First-principles data

Q: What does optB88-vdW//r2SCAN+rVV10 give for the reaction MoO2Cl2 → MoO2Cl* + Cl* at a full inhibitor layer of pyridine (bound by pyridine → C5H4N* + ½ H2; 5.2 per nm²) on clean c-TaN(100), distorted (slab cell with a surface area of 1.54 nm²) (remark: not checked against measurements; the ideal slab's distortion is peculiar to this cell; the reference layer relaxed to a lower form)?
A: The energy of the transition state with respect to the separated reactants is 1.66 eV, the ΔE‡ shift of the TS level by the inhibitor (inhibited − uninhibited, best site on each) is 6.73 eV and the ΔE, separated reactants → adsorbed products is 0.35 eV.

Task: estimate the HSE06-D3(BJ)//r2SCAN+rVV10 result for the reaction O-H* + AlH3(NMe3) → O-AlH2(NMe3)* + H2 (AlH3(NMe3) = trihydrido(trimethylamine)aluminium) at a full inhibitor layer of (dimethylamino)trimethylsilane (bound by SiMe3(NMe2) + H* → SiC3H9* + C2H7N; 0.7 per nm²) on SiOCH, modeled as methylated amorphous SiO₂ with 2.8 Si-CH₃ and 1.4 OH per nm² (slab cell with a surface area of 1.45 nm²) (remark: not checked against measurements; one patch of a glass that a learned potential made; the slab may have a lower form).
Answer: energy of the transition state with respect to the separated reactants 0.91 eV, energy barrier with respect to the adsorbed state 1.51 eV, ΔE‡ shift of the TS level by the inhibitor (inhibited − uninhibited, best site on each) 1.22 eV, ΔE, separated reactants → adsorbed products -0.11 eV and E(separated products) − E(separated reactants) -0.20 eV

Task: estimate the rev-vdW-DF2//r2SCAN+rVV10 result for the reaction [C6H5N]* + Hf(NMe2)4 → NMe2* + [C6H5N]Hf(NMe2)3 (Hf(NMe2)4 = tetrakis(dimethylamido)hafnium) at a full inhibitor layer of aniline (bound by aniline → C6H6N* + ½ H2; 4.0 per nm²), less one molecule per cell, on Ru(0001) with O adatoms occupying 25% of the hcp hollow sites in a (2×2) array (slab cell with a surface area of 1.76 nm²) (remark: not checked against measurements; the top may be a constrained point on the way into the layer).
Answer: energy of the transition state with respect to the separated reactants 1.76 eV and energy barrier with respect to the adsorbed state 2.66 eV

Q: What does rev-vdW-DF2//r2SCAN+rVV10 give for the reaction [C11H19O2]* + Ru(EtCp)2 → EtCp* + [C11H19O2]Ru(EtCp)* (Ru(EtCp)2 = bis(ethylcyclopentadienyl)ruthenium) at a full inhibitor layer of 2,2,6,6-tetramethyl-3,5-heptanedione (enol) (bound by Hthd → C11H19O2* + ½ H2; 1.7 per nm²), less one molecule per cell, on clean TiN(100) (slab cell with a surface area of 1.78 nm²) (remark: not checked against measurements; from a constrained structure, not a true saddle; its electronic state is in doubt)?
A: The energy of the transition state with respect to the separated reactants is 4.42 eV and the energy barrier with respect to the adsorbed state is 5.59 eV.

Task: estimate the rev-vdW-DF2//r2SCAN+rVV10 result for the reaction MoO2Cl2 → MoO2Cl* + Cl* at a full inhibitor layer of aniline (bound by aniline → C6H6N* + ½ H2; 3.5 per nm²), less one molecule per cell, on W(110)-(2×1)-O (0.5 ML, threefold hollow sites) (slab cell with a surface area of 1.70 nm²) (remark: not checked against measurements; an unconfirmed saddle).
Answer: energy of the transition state with respect to the separated reactants -1.68 eV, energy barrier with respect to the adsorbed state 0.46 eV and ΔE‡ shift of the TS level by the inhibitor (inhibited − uninhibited, best site on each) 0.08 eV

Task: estimate the HSE06-D3(BJ)//r2SCAN+rVV10 result for the reaction MoO2Cl2 → MoOCl2(H)* + O* (in which the surface's Si-Ge bond parts, with what it took from the surface in brackets, with further changes of bonds) on Si₀.₅Ge₀.₅(100) whose mixed Si-Ge dimers bear OH on Si and H on Ge, on alternating sides of the row (slab cell with a surface area of 1.22 nm²) (remark: r2SCAN+rVV10 missed its lab check on barriers; one random arrangement of the alloy).
Answer: energy of the transition state with respect to the separated reactants 0.01 eV

Q: What does rev-vdW-DF2//r2SCAN+rVV10 give for the reaction Ru(EtCp)2 → C14H17Ru* + H* (by C-H scission; Ru(EtCp)2 = bis(ethylcyclopentadienyl)ruthenium) at a full inhibitor layer of acetic acid (bound by AcOH + OH* → C2H3O2* + H2O; 3.8 per nm²) on disordered RuO2 layer on Ru(0001), with 3.8 OH per nm² (a model of ruthenium's native oxide) (1.57 nm² cell) (remark: not checked against measurements; an unconfirmed saddle; its electronic state is in doubt; one patch of a glass that a learned potential made)?
A: The energy of the transition state with respect to the separated reactants is 0.99 eV, the energy barrier with respect to the adsorbed state is 1.92 eV and the ΔE‡ shift of the TS level by the inhibitor (inhibited − uninhibited, best site on each) is 1.18 eV.

Task: estimate the ωB97M-V//r2SCAN+rVV10 result for the reaction O-H* + HfCl4 → O-HfCl3* + HCl at a full inhibitor layer of 1,2,4-triazole (bound by triazole + OH* → C2H2N3* + H2O; 4.2 per nm²) on amorphous HfO2 with 6.7 OH per nm² (1.19 nm² cell) (remark: not checked against measurements; from a constrained structure, not a true saddle; one patch of a glass that a learned potential made).
Answer: energy of the transition state with respect to the separated reactants 1.31 eV, energy barrier with respect to the adsorbed state 2.83 eV and ΔE‡ shift of the TS level by the inhibitor (inhibited − uninhibited, best site on each) 2.92 eV

Q: What does rev-vdW-DF2//r2SCAN+rVV10 give for the reaction [C4H9S]* + HfCl4 → Cl* + [C4H9S]HfCl3 at a full inhibitor layer of butanethiol (bound by BuSH → C4H9S* + ½ H2; 7.0 per nm²), less one molecule per cell, on bare Rh(111) slab (slab cell with a surface area of 0.99 nm²) (remark: not checked against measurements; a higher saddle may lie on the way; from a constrained structure, not a true saddle; its electronic state is in doubt; r2SCAN+rVV10's magnetism here may be an artefact; the reference layer relaxed to a lower form)?
A: The energy of the transition state with respect to the separated reactants is 2.55 eV and the energy barrier with respect to the adsorbed state is 2.89 eV.

Q: What does HSE06-D3(BJ)//r2SCAN+rVV10 give for the reaction N-H* + MoO2Cl2 → N-MoOCl2(OH)* at a full inhibitor layer of butanethiol (bound by BuSH + NH2* → C4H9S* + NH3; 3.4 per nm²), less one molecule per cell, on NH₂/H-terminated Si(100)-(2×1) (one of each per dimer, all NH₂ on the same side of the dimer row) (slab cell with a surface area of 1.18 nm²) (remark: not checked against measurements)?
A: The energy of the transition state with respect to the separated reactants is 0.57 eV, the energy barrier with respect to the adsorbed state is 1.90 eV, the ΔE‡ shift of the TS level by the inhibitor (inhibited − uninhibited, best site on each) is 1.33 eV and the ΔE, separated reactants → adsorbed products is -0.63 eV.

Task: estimate the optB88-vdW//r2SCAN+rVV10 result for the reaction O-H* + MoO2Cl2 → O-MoO2Cl* + HCl at a full inhibitor layer of butylsilane (bound by SiH3(nBu) + H* → SiC4H11* + H2; 2.7 per nm²), less one molecule per cell, on a-Al₂O₃ with an OH site density of 7.2 sites/nm² (slab cell with a surface area of 1.11 nm²) (remark: not checked against measurements; a higher saddle may lie on the way; an unconfirmed saddle; one patch of a glass that a learned potential made; the slab has a lower form).
Answer: energy of the transition state with respect to the separated reactants -0.32 eV and energy barrier with respect to the adsorbed state 0.39 eV

Q: What does optB88-vdW//r2SCAN+rVV10 give for the reaction Si(NCO)4 → Si(NCO)3* + NCO* at a full inhibitor layer of butanethiol (bound by BuSH → C4H9S* + ½ H2; 5.9 per nm²), less one molecule per cell, on bare Mo(110) (1.54 nm² cell) (remark: not checked against measurements; the inhibitors move aside, over an unknown barrier; the top may be a constrained point on the way into the layer)?
A: The energy of the transition state with respect to the separated reactants is 0.51 eV and the ΔE‡ shift of the TS level by the inhibitor (inhibited − uninhibited, best site on each) is 3.95 eV.

Q: What does r2SCAN+rVV10 give for the reaction [C4H9S]* + Ru(EtCp)2 → EtCp* + [C4H9S]Ru(EtCp) (Ru(EtCp)2 = bis(ethylcyclopentadienyl)ruthenium) at a full inhibitor layer of butanethiol (bound by BuSH + OH* → C4H9S* + H2O; 5.5 per nm²), less one molecule per cell, on hydroxylated wz-ZnO(0001) slab with a bridging OH surface density of 5.6 nm⁻² (slab cell with a surface area of 1.44 nm²) (remark: not checked against measurements; from a constrained structure, not a true saddle; the polar slab has an unscreened field)?
A: The energy of the transition state with respect to the separated reactants is 4.83 eV and the energy barrier with respect to the adsorbed state is 5.42 eV.

Task: estimate the r2SCAN+rVV10 result for the reaction Mo(PhEt)2 → C16H19Mo* + H* (by C-H scission; Mo(PhEt)2 = bis(ethylbenzene)molybdenum) on bare TiSi₂ (C54) (001) (slab cell with a surface area of 1.57 nm²) (remark: this method missed its lab check on barriers; a higher saddle may lie on the way; a structure isn't fully relaxed; crowded by its periodic images; the slab has a lower form).
Answer: energy of the transition state with respect to the separated reactants -2.37 eV

Task: estimate the HSE06-D3(BJ)//r2SCAN+rVV10 result for the reaction [C5H7O2]* + MoO2Cl2 → Cl* + [C5H7O2]MoO2Cl* at a full inhibitor layer of acetylacetone (enol) (bound by Hacac + OH* → C5H7O2* + H2O; 2.8 per nm²), less one molecule per cell, on wurtzite CoO(0001) with 5.7 bridging OH per nm² (a model of cobalt's native oxide) (1.40 nm² cell) (remark: not checked against measurements).
Answer: energy of the transition state with respect to the separated reactants -1.75 eV and ΔE, separated reactants → adsorbed products -2.19 eV

Task: estimate the rev-vdW-DF2//r2SCAN+rVV10 result for the reaction MoCl5 → MoCl4* + Cl* at a full inhibitor layer of (dimethylamino)trimethylsilane (bound by SiMe3(NMe2) → SiC5H14N* + H*; 2.7 per nm²) on bare CoSi₂(111) slab with a Si-Co-Si top trilayer (slab cell with a surface area of 1.10 nm²) (remark: not checked against measurements; includes a rearrangement of the surface; other bonds change too; the inhibitors move aside, over an unknown barrier; the top may be a constrained point on the way into the layer).
Answer: energy of the transition state with respect to the separated reactants -0.41 eV and ΔE‡ shift of the TS level by the inhibitor (inhibited − uninhibited, best site on each) 1.95 eV

Q: What does optB88-vdW//r2SCAN+rVV10 give for the reaction CoCp(CO)2 → Co(C5H5)(CO)* + CO* (CoCp(CO)2 = dicarbonyl(cyclopentadienyl)cobalt) at a full inhibitor layer of acetylacetone (enol) (bound by Hacac → C5H7O2* + ½ H2; 2.7 per nm²) on bare Cu(111) slab (slab cell with a surface area of 1.48 nm²) (remark: not checked against measurements; a higher saddle may lie on the way; the inhibitors move aside, over an unknown barrier)?
A: The energy of the transition state with respect to the separated reactants is -0.16 eV, the energy barrier with respect to the adsorbed state is 0.34 eV and the ΔE‡ shift of the TS level by the inhibitor (inhibited − uninhibited, best site on each) is 0.48 eV.

Q: What does r2SCAN+rVV10 give for the reaction Ru(Et-chd)* + H2 → RuH(Et-chd·H)* on amorphous Ta2O5 with 4.7 OH per nm², carrying the product of Ru(PhEt)(Et-chd) → RuC8H12* + C8H10* (and then C8H10 leaves to the gas) (slab cell with a surface area of 1.27 nm²) (remark: not checked against measurements; a barrierless path may exist; a lower path may exist; one patch of a glass that a learned potential made; the precursor's own reaction is doubtful; the slab has a lower form)?
A: The energy of the transition state with respect to the separated reactants is 0.55 eV and the largest step barrier relative to a minimum on the path is 0.97 eV.

Q: What does optB88-vdW//r2SCAN+rVV10 give for the reaction Si-H* + Ru(PhEt)(Et-chd) → Si-Ru(PhEt)(Et-chd·H)* (Ru(PhEt)(Et-chd) = (1-ethyl-1,4-cyclohexadiene)(ethylbenzene)ruthenium) on 4H-SiC(0001), with one H on each top Si atom (0.98 nm² cell) (remark: r2SCAN+rVV10 missed its lab check on barriers; a lower path may exist; its electronic state is in doubt; on the hexagonally stacked one of this polytype's two terraces; the path was followed in a higher electronic state; the saddle may be that of another motion)?
A: The energy of the transition state with respect to the separated reactants is 2.06 eV.

Q: What does rev-vdW-DF2//r2SCAN+rVV10 give for the reaction Mo(C6H6)* + H2 → MoH(C6H6·H)* on amorphous WO3 with 4.1 OH per nm² (a model of tungsten's native oxide), carrying the product of Mo(C6H6)2 → Mo(C6H6)* + C6H6 (slab cell with a surface area of 1.46 nm²) (remark: not checked against measurements; a higher saddle may lie on the way; a lower path may exist; one patch of a glass that a learned potential made; the precursor's own reaction is doubtful; the reference surface relaxed to a lower form; the saddle may be that of another motion; the surface rearranged as it relaxed)?
A: The energy of the transition state with respect to the separated reactants is 0.96 eV.

Task: estimate the rev-vdW-DF2//r2SCAN+rVV10 result for the reaction N-H* + Hf(NMe2)4 → N-Hf(NMe2)3* + HNMe2 (Hf(NMe2)4 = tetrakis(dimethylamido)hafnium) at a full inhibitor layer of octylphosphonic acid (bound by OctPO3H2 + NH2* → PC8H18O3* + NH3; 4.3 per nm²) on amorphous Si3N4 with 4.3 NH2 and 4.3 NH per nm² (1.16 nm² cell) (remark: not checked against measurements; from a constrained structure, not a true saddle; its edge-sharing tetrahedra may be unusually reactive; one patch of a glass that a learned potential made; other bonds change too; the slab has a lower form).
Answer: energy of the transition state with respect to the separated reactants 12.20 eV, energy barrier with respect to the adsorbed state 12.72 eV and ΔE‡ shift of the TS level by the inhibitor (inhibited − uninhibited, best site on each) 12.83 eV